| Compound | Case | Method | Remark | C_Q(¹⁷O) [MHz] | Quadrupolar asymmetry parameter ηQ |
|---|---|---|---|---|---|
| melt-quenched amorphous InGaZnO4 (quench rate 270 K/ps) | O atom (bonded to 2 In, 1 Ga and 1 Zn; 3.64 Å from the defect) (the higher in coupling of 2 such) at interstitial H (charge -1; as a hydroxyl; nearest metals Zn at 2.5 Å, Ga at 2.8 Å, In at 2.9 Å, Zn at 3.0 Å and Ga at 3.1 Å) | r2SCAN meta-GGA | such values missed their lab check; a learned potential made the glass; metals trap two of the electrons, and in HSE06 such forms are almost never as stable as charge +1; includes a lasting rearrangement of the glass | 4.41 | 0.19 |
| amorphous indium gallium zinc oxide with an atomic ratio of In:Ga:Zn = 3:2:1 | O atom (bonded to 2 Ga and 2 Zn; 3.43 Å from the defect) at interstitial H (charge -1; as H on metal; nearest metals In at 1.7 Å, Zn at 2.8 Å, In at 3.1 Å, Ga at 3.2 Å and Ga at 3.2 Å) | r2SCAN meta-GGA | such values missed their lab check; a learned potential made the glass; usually not the lowest form at this charge | -3.26 | 0.21 |